crystal  symmetry  method  remark  E_form [eV per atom]
C9H7N3OTe  P-1, triclinic  LDA  doubtful: it includes the strain energy of another functional's geometry  -0.1